1. ScSbSe2S (Pm): HSE06+D3 E_mix (ref. ScSbSe3 and ScSbS3, both P21/m) 6.325 meV per atom